Simulation summary

When interstitial Ir (Ir$_\text{i}$) in Si-I (charge 0, spin 1/2, about Cs symmetry, nucleus: Ir with 6 Si at 2.33 to 2.44 Å, part of the defect, 2.33 Å from the atom with the most spin) is calculated with HSE06 (remark: transition-metal guests' couplings missed their lab check; much of the isotropic part may be the PAW potential's error; the PAW potential made test molecules' isotropic parts too large; the orbital term is left out, and may be large; the isotropic part lacks core polarization; in a test radical the isotropic part was over 25% off the all-electron value), the ¹⁹³Ir A-tensor principal component of least magnitude is -40.8 MHz, the principal ¹⁹³Ir hyperfine coupling constant (second largest in magnitude) is -41.0 MHz and the principal ¹⁹³Ir hyperfine coupling constant (largest in magnitude) is -56.5 MHz.